First-principles data

compound; symmetry; system; theory; result
LiYbAu2P2; P-3m1; -; PBEsol; "polycrystalline shear modulus in the Voigt-Reuss-Hill approximation 23.31 GPa; E_Hill 62.04 GPa; elastic modulus C11 175.5 GPa; elastic modulus C12 103.0 GPa; elastic modulus C13 43.06 GPa; elastic modulus C33 37.35 GPa"
Sr2ZrSnO6; No. 25; -; SevenNet-l3i5 (machine-learned potential); "polycrystalline shear modulus in the Voigt-Reuss-Hill approximation 64.95 GPa; E_Hill 167.8 GPa; Poisson's ratio ν_H in the Hill approximation 0.292; longitudinal sound velocity v_l (polycrystalline) 6.306 km/s; shear sound speed (polycrystalline) 3.419 km/s; Debye temperature from elastic constants 467.1 K"
CoNiCu5; Cm; -; PET-OMat-S (machine-learned potential); "polycrystalline shear modulus in the Voigt-Reuss-Hill approximation 61.92 GPa; E_Hill 164.4 GPa; Poisson's ratio ν_H in the Hill approximation 0.328; longitudinal sound velocity v_l (polycrystalline) 5.183 km/s; shear sound speed (polycrystalline) 2.624 km/s; Debye temperature from elastic constants 388.1 K"
K2Na3Br5; C2/m; -; PET-MAD-S 1.6+D3(BJ) (machine-learned potential); "polycrystalline shear modulus in the Voigt-Reuss-Hill approximation 10.60 GPa; E_Hill 26.87 GPa; Poisson's ratio ν_H in the Hill approximation 0.267; longitudinal sound velocity v_l (polycrystalline) 3.313 km/s; shear sound speed (polycrystalline) 1.868 km/s; Debye temperature from elastic constants 199.4 K"
CoPt2Ni8; No. 12; -; SevenNet-0 (machine-learned potential); "polycrystalline shear modulus in the Voigt-Reuss-Hill approximation 66.15 GPa; E_Hill 183.9 GPa; Poisson's ratio ν_H in the Hill approximation 0.390; longitudinal sound velocity v_l (polycrystalline) 5.577 km/s; shear sound speed (polycrystalline) 2.366 km/s; Debye temperature from elastic constants 350.4 K"
carbonyl sulfide; No. 160; -; rVV10; "polycrystalline shear modulus in the Voigt-Reuss-Hill approximation 4.39 GPa; E_Hill 11.29 GPa; elastic modulus C11 12.96 GPa; elastic modulus C12 6.34 GPa; elastic modulus C13 1.79 GPa"
LaLuSe3; No. 62; -; MACE-MPA-0+D3(BJ) (machine-learned potential); "polycrystalline shear modulus in the Voigt-Reuss-Hill approximation 27.92 GPa; E_Hill 72.72 GPa; Poisson's ratio ν_H in the Hill approximation 0.302; longitudinal sound velocity v_l (polycrystalline) 3.773 km/s; shear sound speed (polycrystalline) 2.008 km/s; Debye temperature from elastic constants 224.3 K"
Nb3In; No. 123; -; MACE-MPA-0 (machine-learned potential); "polycrystalline shear modulus in the Voigt-Reuss-Hill approximation 55.33 GPa; E_Hill 146.0 GPa; elastic modulus C11 212.8 GPa; elastic modulus C12 125.1 GPa; elastic modulus C13 98.30 GPa; elastic modulus C33 165.3 GPa"
Ag2Cu2Zn; R-3m; -; PET-OMat-S (machine-learned potential); "polycrystalline shear modulus in the Voigt-Reuss-Hill approximation 26.52 GPa; E_Hill 73.38 GPa; elastic modulus C11 154.1 GPa; elastic modulus C12 84.18 GPa; elastic modulus C13 75.85 GPa; elastic modulus C33 166.4 GPa"
Hf5MoNi4; No. 123; on the lattice of Hf5MoRu4; SevenNet-l3i5 (machine-learned potential); "polycrystalline shear modulus in the Voigt-Reuss-Hill approximation 30.43 GPa; E_Hill 84.65 GPa; elastic modulus C11 178.1 GPa; elastic modulus C12 99.89 GPa; elastic modulus C13 106.8 GPa; elastic modulus C33 182.9 GPa"
AgCu2Sn4; No. 166; -; PET-OMat-S (machine-learned potential); "polycrystalline shear modulus in the Voigt-Reuss-Hill approximation 17.83 GPa; E_Hill 48.67 GPa; elastic modulus C11 83.31 GPa; elastic modulus C12 54.27 GPa; elastic modulus C13 45.09 GPa; elastic modulus C33 85.26 GPa"
VMn2Al5; I4/mmm; -; SevenNet-l3i5 (machine-learned potential); "polycrystalline shear modulus in the Voigt-Reuss-Hill approximation 44.03 GPa; E_Hill 117.7 GPa; elastic modulus C11 189.6 GPa; elastic modulus C12 102.5 GPa; elastic modulus C13 105.9 GPa; elastic modulus C33 118.5 GPa"
IrNiCu3Al5; No. 8; -; PET-OMat-S (machine-learned potential); "polycrystalline shear modulus in the Voigt-Reuss-Hill approximation 64.13 GPa; E_Hill 165.7 GPa; Poisson's ratio ν_H in the Hill approximation 0.292; longitudinal sound velocity v_l (polycrystalline) 5.654 km/s; shear sound speed (polycrystalline) 3.066 km/s; Debye temperature from elastic constants 422.3 K"
Co3Cu2Pd2Ni; P-4m2; -; MACE-MPA-0 (machine-learned potential); "polycrystalline shear modulus in the Voigt-Reuss-Hill approximation 69.09 GPa; E_Hill 180.7 GPa; elastic modulus C11 210.4 GPa; elastic modulus C12 141.4 GPa; elastic modulus C13 124.2 GPa; elastic modulus C33 209.2 GPa"
Ni4AuIn; No. 12; -; MACE-MPA-0 (machine-learned potential); "polycrystalline shear modulus in the Voigt-Reuss-Hill approximation 45.78 GPa; E_Hill 123.6 GPa; Poisson's ratio ν_H in the Hill approximation 0.350; longitudinal sound velocity v_l (polycrystalline) 4.218 km/s; shear sound speed (polycrystalline) 2.028 km/s; Debye temperature from elastic constants 284.5 K"
C14H4Br6N4; No. 2; -; PET-MAD-S 1.6+D3(BJ) (machine-learned potential); "polycrystalline shear modulus in the Voigt-Reuss-Hill approximation 6.91 GPa; E_Hill 17.35 GPa; Poisson's ratio ν_H in the Hill approximation 0.255"
Hf5C4N; R-3m; -; SevenNet-0 (machine-learned potential); "polycrystalline shear modulus in the Voigt-Reuss-Hill approximation 138.4 GPa; E_Hill 351.2 GPa; elastic modulus C11 429.2 GPa; elastic modulus C12 154.7 GPa; elastic modulus C13 174.0 GPa; elastic modulus C33 411.0 GPa"
PuSe; Pm-3m; -; SevenNet-0 (machine-learned potential); "polycrystalline shear modulus in the Voigt-Reuss-Hill approximation 30.33 GPa; E_Hill 82.33 GPa; elastic modulus C11 176.0 GPa; elastic modulus C12 55.95 GPa; elastic modulus C44 18.49 GPa; Poisson's ratio ν_H in the Hill approximation 0.357"
V3C; No. 59; -; PET-OMAD-S (machine-learned potential); "polycrystalline shear modulus in the Voigt-Reuss-Hill approximation 103.7 GPa; E_Hill 265.9 GPa; ΔE relative to Cmcm 55.76 meV atom⁻¹; Poisson's ratio ν_H in the Hill approximation 0.283; longitudinal sound velocity v_l (polycrystalline) 7.506 km/s; shear sound speed (polycrystalline) 4.131 km/s"
Ni2CuSn; No. 123; on the lattice of Pd2CuSn; PET-OMat-S (machine-learned potential); "polycrystalline shear modulus in the Voigt-Reuss-Hill approximation 29.36 GPa; E_Hill 74.50 GPa; elastic modulus C11 93.17 GPa; elastic modulus C12 32.38 GPa; elastic modulus C13 35.88 GPa; elastic modulus C33 88.63 GPa"
BeZn3Te3S; R3m; -; PET-OMAD-S (machine-learned potential); "polycrystalline shear modulus in the Voigt-Reuss-Hill approximation 27.25 GPa; E_Hill 70.43 GPa; elastic modulus C11 98.81 GPa; elastic modulus C12 40.32 GPa; elastic modulus C13 30.77 GPa; elastic modulus C33 107.0 GPa"
SnSb2O6; No. 162; -; MACE-MPA-0 (machine-learned potential); "polycrystalline shear modulus in the Voigt-Reuss-Hill approximation 36.20 GPa; E_Hill 96.21 GPa; elastic modulus C11 202.7 GPa; elastic modulus C12 102.0 GPa; elastic modulus C13 54.95 GPa; elastic modulus C33 97.35 GPa"
HgCd3S3Te; No. 156; -; Stillinger-Weber (force field); "polycrystalline shear modulus in the Voigt-Reuss-Hill approximation 29.01 GPa; E_Hill 74.48 GPa; elastic modulus C11 96.82 GPa; elastic modulus C12 38.95 GPa; elastic modulus C13 35.43 GPa; elastic modulus C33 103.7 GPa"
Cu2HgGeTe4; No. 40; -; PET-MAD-S 1.6 (machine-learned potential); "polycrystalline shear modulus in the Voigt-Reuss-Hill approximation 15.49 GPa; E_Hill 41.87 GPa; highest Γ-point phonon frequency of the simulation cell 198.5 cm^-1; ΔE vs. I-42m order 55.25 meV atom⁻¹; Poisson's ratio ν_H in the Hill approximation 0.351; longitudinal sound velocity v_l (polycrystalline) 3.220 km/s"